At the r2SCAN+rVV10 level, the reaction Si-N + HCl → Si-Cl + H-N of one molecule with one Si-N bond in amorphous phase of Si4O5N2 (with the molecule beside the bond before reaction, for one typical 1.73 Å Si–N bond, attacked Si bonded to 2 O and 2 N, leaving N to 3 Si at 107° and 129° to the bond) (remark: a learned potential made the glass) shows a distance between the attacked Si and the leaving N of 1.73 Å, a d(Si–Cl) between the attacked atom and the Cl from the molecule of 4.83 Å, a separation of the migrating hydrogen from the molecule-derived chlorine of 1.30 Å and a d(N_leaving–H_transferred) of 5.67 Å.